transition-state theory on rev-vdW-DF2//r²SCAN+rVV10 gives the reaction O-[C4H12NSi]* + Hf(OiPr)4 → O-Hf(OiPr)3* + [C4H12NSi]OiPr (Hf(OiPr)4 = tetraisopropoxohafnium) at a full inhibitor layer of bis(dimethylamino)dimethylsilane (bound by SiMe2(NMe2)2 + H* → SiC4H12N* + C2H7N; 1.7 per nm²), less one molecule per cell, on a-HfO2 (6.7 OH/nm²) (lateral cell area 1.19 nm², under 10 Pa of gas) (remark: not checked against measurements; crowded by its periodic images; one patch of a glass that a learned potential made; with estimated vibrations) a log10[k(250 °C)/s⁻¹] for the adsorbed precursor state reacting of -1.5.